Q: What does SCAN give for V3BiSb (space group R-3m) (remark: doubtful: it includes the strain energy of another functional's geometry)?
A: The energy of mixing from V3Sb2 and V3Bi2 in the R-3m structure is 23.54 meV/atom.

Task: estimate the r2SCAN meta-GGA result for V6BiSb3 (space group R3m) (remark: doubtful: the cell and its end members may not have kept one structure).
Answer: energy of mixing from V3Sb2 and V3Bi2 in the R-3m structure 17.49 meV/atom